Computed values

With r2SCAN, we obtain for Zn on Ni's site in amorphous Ni50Ta50 (mean over sites) (remark: not checked against measurements; a learned potential made the glass; only 2 sites gave a value; sites were chosen for an easy hop of the host's atom) an impurity–vacancy binding energy with a neighboring V_Ni (positive values mean attraction) of -0.10 eV and a migration barrier into a neighboring Ni vacancy of 1.46 eV.